First-principles data

| formula | system | functional | A$_{iso}$(¹³C) [MHz] | dipolar part of the ¹³C hyperfine interaction, (A∥ − A$_{iso}$)/2 [MHz] | spin-up minus spin-down electron count in the atom's Voronoi cell [electrons] | l = 0 projected spin population in the atom's PAW sphere [electrons] | l = 1 component of the spin population in the atom's PAW sphere [electrons] |
|---|---|---|---|---|---|---|---|
| 4H-carborundum | C-vacancy pair ($\mathrm{C_{Si}}$–$\mathrm{V_{Si}}$), 4H polytype, charge -3, spin 1/2, on the hexagonal site of Si and the quasi-cubic site of Si, about Cs symmetry, nucleus: C with 3 Si at 1.77 to 1.78 Å, 3.42 Å from the atom with the most spin, mean of 2 alike | HSE06 | 8.71 | 2.92 | 0.029 | 0.002 | 0.015 |